Computed values

tetragonal AsBe2PSr(100) surface (No. 107) (5.6 Å film) was studied in r2SCAN (remark: doubtful: the cells may differ in a second way, such as a distortion that only some of them made, so their differences needn't come from the stated change), where its γ_surf equals 1.10 J/m^2.